LaNiAsO6 (space group P6322) | r2SCAN meta-GGA | elastic shear modulus 63 GPa
La$_3$Cu$_3$Bi$_4$ (space group I$\bar{4}$3d), temperature: 900, bands: hse06, carriers: holes, doping: 19 | perturbation theory (r2SCAN) | ε$_∞$ (AMSET input) 25.4
BeV$_4$Se$_8$ (space group F$\bar{4}$3m), temperature: 300 | r2SCAN meta-GGA (remark: without scattering by spins) | maximum directional lattice thermal conductivity at 300 K from the Boltzmann transport equation with r2SCAN 9.89 W/(m K) | mean κ$_{lat}$ at 300 K with no phonon–isotope scattering (r2SCAN phonon BTE) 10.07 W/(m K) | lattice thermal conductivity along the a axis at 300 K from the Boltzmann transport equation with r2SCAN 9.89 W/(m K) | b-axis κ$_l$ at T = 300 K obtained by solving the BTE with the r²SCAN functional 9.89 W/(m K) | c-axis κ$_{lat}$ at 300 K from first-principles Boltzmann transport (r²SCAN) 9.89 W/(m K)
Ta2H3 (space group Fdd2), (101) surface | r2SCAN meta-GGA | γ$_{surf}$ 0.76 J/m^2
Mn$_5$H$_2$F$_8$ (space group C2/m) | HSE06 hybrid DFT | ω$_{max}$(Γ) in HSE06 without LO-TO splitting 1136 cm-1
LiNi3O4 (space group Pm-3m), double counting: following, bands: r2scan, kelvin: 600 | r2SCAN+DMFT at 600 K | resistivity change with the assumed scattering rate scaled by 0.1 6 % | paramagnetic-state electron thermal conductivity at 600 K from dynamical mean-field theory 4.0 W/(m K)
lithium cobalt dioxide (space group Pnma), (101)-oriented surface, ISPIN = 1 | r2SCAN meta-GGA | γ$_{surf}$ 1.17 J/m^2
zirconium(III) nitride (space group P6$_3$/mmc) | isotropic Eliashberg theory in r2SCAN | superconducting transition temperature from isotropic Eliashberg theory 0.0 K [experiment: ZrN (B1 (NaCl), Fm-3m): superconducting temperature = 9.8 K (maximum reported, may be off-stoichiometric)]
MgIr2S4 (space group Fd-3m), temperature: 300 | Boltzmann equation in PET-MAD, on a structure that the potential relaxed and DFT didn't | wave-like tunneling fraction of κ$_L$ at 300 K from the Boltzmann transport equation with a machine learning potential 1.17 % | MLIP-BTE ratio of four-phonon to total scattering for heat-conducting modes at T = 300 K 3.1 % | Λ$_{50}$ at 300 K (phonon BTE, MLIP) 220.4 nm | a-axis lattice thermal conductivity at 300 K (BTE, machine-learned potential) 20.77 W/(m K) | lattice thermal conductivity along the b axis at 300 K from the Boltzmann transport equation with a machine-learning potential 20.77 W/(m K) | lattice thermal conductivity along the c axis at 300 K (BTE, MLIP) 20.77 W/(m K)
ScIr3H (space group Pm-3m) | r2SCAN meta-GGA | E$_f$ -0.49 eV/atom
V$_4$ReSi$_3$ (space group I4/mcm) | r2SCAN meta-GGA | B$_0$ 224 GPa
zinc tin nitride (space group Pmc2$_1$) | HSE06 hybrid DFT | n-type Fermi surface complexity factor N$_v$*K* from HSE06 0.9 | HSE06 electron effective mass along the lightest direction 0.12 m_0 | maximum eigenvalue of the electron effective mass tensor at the HSE06 level 0.13 m_0 | HSE06 minimum direct CB1–CB2 splitting near the CBM 2.53 eV | assured Fermi surface complexity factor for electrons from HSE06 0.9 | assured electron density-of-states effective mass (HSE06) 0.12 m_0
MgTi$_3$N$_4$ (space group Pm$\bar{3}$m) | r2SCAN, from the optical spectrum | plasma frequency of the Drude term 5.62 eV
AlSi$_8$As (space group R3m) | r2SCAN meta-GGA | E$_f$ -0.08 eV/atom
CuZn$_2$ (space group Cmcm) | r2SCAN+rVV10 | D$_{calc}$ 8.45 g/cm³ | E$_{hull}$ (compound itself excluded from the hull) 26 meV per atom | cohesive energy per atom 2.59 eV/atom | electronic DOS g(E$_F$) 0.23 per eV per atom [experiment: CuZn2 (danbaite, cubic): density = 7.36 g/cm³ (calculated from cell, X-ray)]
cadmium metavanadate (space group C2/m) | r2SCAN+U | magnetization M 0.00 μ_B/atom
RaLa$_2$ZnTe$_5$ (space group I4/mcm), temperature: 900, bands: hse06, carriers: electrons, doping: 19 | strained cells' stresses (r2SCAN) | longitudinal elastic modulus (AMSET input) 69 GPa
CaGeAs$_2$ (space group I$\bar{4}$2d) | r2SCAN meta-GGA | D$_{calc}$ 4.25 g/cm³ | E$_{hull}$ (compound itself excluded from the hull) 114 meV per atom | cohesive energy per atom 3.53 eV/atom
indium monoantimonide (space group Pbam), (601)-oriented surface | r2SCAN+rVV10 | γ$_{surf}$ 0.47 J/m^2
ordered Sn$_{0.5}$Ge$_{0.5}$S (space group P2$_1$/m) | r2SCAN+rVV10 | theoretical band gap E$_g$ 1.21 eV
W2TeS3 (space group Pm) | r2SCAN meta-GGA | r2SCAN electronic dielectric constant 11.67
Ba$_2$Ca$_2$Sb$_2$O (space group I4/mmm) | r2SCAN+rVV10 | magnetization M 0.00 μ_B/atom
Th$_5$Sn$_3$B (space group P6$_3$/mcm) | DFT (PBEsol) | 300 K nanowire resistivity for a square cross section 8 nm on a side 51.7 uOhm cm
ScSbO$_4$ (space group P2/c) | r2SCAN meta-GGA | maximum directional lattice thermal conductivity at 300 K from the Boltzmann transport equation with r2SCAN 18.05 W/(m K) | ratio of lattice thermal conductivity to coefficient of linear thermal expansion at 300 K (r2SCAN) 3.54 MW/m